DFT results

Crystal & Symmetry & Method & Remark & ΔE_mix vs. Fm-3m MgO and Fm-3m CuO [meV/atom] \\
\hline
CuMg3O4 & Pm-3m & r2SCAN+D3(BJ) & doubtful: it includes the strain energy of another functional's geometry & -20.20 \\